Calculated properties

the aqueous equilibrium [Ti(H2O)6]³⁺ + C2H6O7P2²⁻ ⇌ [Ti(C2H6O7P2)(H2O)4]⁺ + 2 H2O (ligand, in any protonation state: 1-hydroxyethane-1,1-diphosphonate) was studied in PBE0-D3(BJ)/SMD//B3LYP-D4 with 12 explicit outer waters (remark: the same calculation in ωB97M-V/SMD missed its lab check; the method's mean absolute error on like measurements is 3.3 log units), where its log10 of the complex formation constant at 25 °C equals 10.2.

Within CCSD(T)//ωB97X-D3(BJ), the gas-phase protolysis Pt(CH3)2Cp(OH) + H2O → Pt(CH3)Cp(OH)2 + CH4 (remark: the same calculation in ωB97M-V missed its lab check on transition metals' reaction enthalpies) is found to have a heat of reaction ΔH at 298 K of 35.4 kJ/mol.

Within harmonic transition-state theory on optB88-vdW//rev-vdW-DF2, HCOOH* → HCO* + OH* on PF3/Mo(110) (PF3 precoverage = 3.6 nm⁻²) (surface cell area 1.12 nm²) (remark: the same calculation in rev-vdW-DF2 missed its lab check on clean surfaces' barriers) is found to have a log10 of the forward rate constant in s⁻¹ at 200 °C of 11.2, a log10 of the forward rate constant in s⁻¹ at 300 °C of 11.6, a log10 of the forward rate constant in s⁻¹ at 400 °C of 11.9 and a lg(k_rev/s⁻¹) at 300 °C, site-normalised, unit coverages of -2.9.

A nearest-neighbor P_Si–H_i pair in quartz (SiO2) (P3_221) (total magnetization (μB): 1 for q = -1, 0 for q = -2, metastable minimum for q = -2) was studied in r2SCAN (remark: one charge is never the lowest (negative U); the pair isn't bound at some charges; one vibration describes it poorly; from an extrapolated curve; such barriers missed their lab check, and real ones can be far lower), where its Marcus activation energy for electron capture by the defect in charge state -1 equals 0.51 eV and its nonradiative hole capture barrier in the Marcus approximation, charge state -2 before capture equals 2.27 eV.